Computed values

| Compound | System | Functional | Remark | EB(Cu 2p3/2) (EF = 0, calibrated to one experimental line) [eV] | EB(Cu 2p3/2) − EB(substrate Cu 2p3/2) [eV] |
|---|---|---|---|---|---|
| clean Cu(100) surface | surface Cu atom (bonded to 8 Cu, and to C and Co of the adsorbate; level with the adsorbate-free surface's top heavy atom) beside the adsorbed product of the step CoCp(CO)2 → Co(C5H5)(CO)* + CO*, 0.99 nm⁻² coverage | PBEsol ΔSCF on r2SCAN+rVV10 geometries | its lab check passed, but had no case like this; the product may have lower forms | 932.91 | 0.10 |